According to PBE+rVV10L, AgYF2I2 [R3m] has a harmonic average of the effective mass of holes over crystal directions of 0.661 m_0. At the AM05 level, InBN2 [R3m] (external pressure of 10 GPa) shows a harmonic average of the effective mass of holes over crystal directions of 0.384 m_0. At the GGA-PBEsol level, hafnium germanate [P-4m2] (lattice fixed to that of HfSnO4) (remark: doubtful) shows a harmonic average of the effective mass of holes over crystal directions of 1.620 m_0. According to GGA-PBEsol, NaInI2O6 [Pc] (+0.75% biaxial strain in the (001) plane) has a harmonic average of the effective mass of holes over crystal directions of 1.428 m_0, an energy relative to the unstrained structure of 0.351 meV per atom and an avg. in-plane stress (+ = tension) of 0.483 GPa. At the DFT-LDA level, BaO [P4/nmm] shows a harmonic average of the effective mass of holes over crystal directions of 1.610 m_0. According to GGA-PBEsol, calcite-type zinc(II) carbonate ((0001) biaxial strain, ε = +0.5%) has a harmonic average of the effective mass of holes over crystal directions of 1.659 m_0, an energy relative to the unstrained structure of 0.340 meV per atom and an avg. in-plane stress (+ = tension) of 1.424 GPa. According to GGA-PBE, InAl2Sb3 [P1] (+1.5% uniaxial strain along [001]) (remark: doubtful: it relaxed to a cell whose proportions differ from the given one's by over 8%) has a harmonic average of the effective mass of holes over crystal directions of 0.082 m_0, an energy relative to the unstrained structure of 1.549 meV per atom and a uniaxial stress (+ tensile, − compressive) of 1.013 GPa. According to WC, Ca3SiS [P3m1] (remark: doubtful) has a harmonic average of the effective mass of holes over crystal directions of 0.728 m_0. At the mBJ level, LuAlSi2O7 [C2/c] shows a harmonic average of the effective mass of holes over crystal directions of 3.506 m_0. According to MS2, LaTaO4 [P-4m2] has a harmonic average of the effective mass of holes over crystal directions of 4.956 m_0. According to PBE+D3(BJ), In3SbS2Se4 [Cm] (+1.5% uniaxial strain along [100], other dimensions held) has a harmonic average of the effective mass of holes over crystal directions of 0.589 m_0, an energy relative to the unstrained structure of 1.051 meV per atom and a uniaxial stress (+ tensile, − compressive) of 0.925 GPa. According to DFT-LDA, Mg2Br3I [P-6m2] has a harmonic average of the effective mass of holes over crystal directions of 1.666 m_0. At the r²SCAN level, RbO [Immm] shows a harmonic average of the effective mass of holes over crystal directions of 2.724 m_0. According to PBE+D3(BJ), W3MoS6Se2 [P3m1] (+3% [11-20] uniaxial strain, lateral dimensions fixed) has a harmonic average of the effective mass of holes over crystal directions of 0.677 m_0, an energy relative to the unstrained structure of 10.44 meV per atom and a uniaxial stress (+ tensile, − compressive) of 6.242 GPa. At the AM05 level, gamma-magnesium orthogermanate shows a harmonic average of the effective mass of holes over crystal directions of 0.910 m_0. According to PBE+D3(BJ)-ATM, NaLiS2 [P3m1] has a harmonic average of the effective mass of holes over crystal directions of 1.435 m_0. According to GGA-PBE, Cs2CuInBr6 [I4/mmm] has a harmonic average of the effective mass of holes over crystal directions of 1.020 m_0. At the GGA-PBEsol level, α-Ga2O3 [R-3c] shows a harmonic average of the effective mass of holes over crystal directions of 1.364 m_0. According to GGA-PBE, SnWO5 [Pm] ((001) biaxial strain, ε = +1.6%) has a harmonic average of the effective mass of holes over crystal directions of 2.159 m_0. At the PBE+D3(BJ) level, MgZn3S3Te [P3m1] shows a harmonic average of the effective mass of holes over crystal directions of 0.289 m_0. According to GGA-PBEsol, CdSnAl4O8 [C2/m] has a harmonic average of the effective mass of holes over crystal directions of 1.352 m_0. At the WC level, rock-salt LiCl [Fm-3m] (remark: doubtful) shows a harmonic average of the effective mass of holes over crystal directions of 1.109 m_0. According to RPBE, Hf3GeSi2N8 [Pm] has a harmonic average of the effective mass of holes over crystal directions of 1.585 m_0. At the WC level, rhombohedral BaTiO3 [R3m] (remark: doubtful: the result may have an error that comes from the set-up or the analysis) shows a harmonic average of the effective mass of holes over crystal directions of 1.152 m_0.